Simulation summary

Task: estimate the r2SCAN+D3(BJ) result for a tetragonal SrAg2Si2(100) slab [I4/mmm, No. 139] (film thickness 4.4 Å) (remark: doubtful: it includes the strain energy of another functional's geometry).
Answer: surface energy per unit area 1.23 J/m2

Q: What does DFT-PBE give for a monoclinic SnSi2O6(001) slab [C2/c, No. 15] (film thickness 5.1 Å)?
A: The surface energy per unit area is 1.43 J/m2.

Q: What does DFT-r2SCAN give for the (100) surface of MoNi3 [Pmmn] (6.4 Å film) (remark: doubtful: it includes the strain energy of another functional's geometry)?
A: The surface energy per unit area is 2.48 J/m2.

Task: estimate the SevenNet-l3i5 (machine-learned potential) result for the (100) surface of Mn2AlB2 MAB phase [Cmmm] (5.8 Å film).
Answer: surface energy per unit area 2.80 J/m2

Task: estimate the WC result for a L12 Cu3Au(111) slab [Pm-3m, No. 221] (film thickness 6.4 Å).
Answer: surface energy per unit area 1.73 J/m2

Q: What does DFT-PBEsol give for a monoclinic CoPdGe2(100) slab [P2_1, No. 4] (film thickness 14.3 Å)?
A: The surface energy per unit area is 1.16 J/m2.

Task: estimate the DFT (LDA) result for the (001) surface of MoFe2B4 [Immm] (6.3 Å film) (remark: doubtful: it includes the strain energy of another functional's geometry).
Answer: surface energy per unit area 3.05 J/m2

Q: What does MACE-MPA-0 (machine-learned potential) give for the (11-20) surface of Ag3Ge [P-6m2] (5.7 Å film)?
A: The surface energy per unit area is 0.65 J/m2.

Task: estimate the PET-OMAD-S (machine-learned potential) result for an orthorhombic In2PBr(100) slab [Pmn2_1, No. 31] (film thickness 4.1 Å).
Answer: surface energy per unit area 0.11 J/m2

Task: estimate the DFT-r2SCAN result for an orthorhombic GaAl4Sb5(100) slab [Imm2, No. 44] (film thickness 4.4 Å).
Answer: surface energy per unit area 0.53 J/m2

Task: estimate the DFT-PBE result for an orthorhombic perovskite CdSnO3(001) slab (film thickness 11.0 Å) (remark: doubtful: it includes the strain energy of another functional's geometry).
Answer: surface energy per unit area 0.89 J/m2

Q: What does DFT (LDA) give for the (110) surface of FeCoB [Fmmm] (7.1 Å film) (remark: doubtful: it includes the strain energy of another functional's geometry)?
A: The surface energy per unit area is 3.43 J/m2.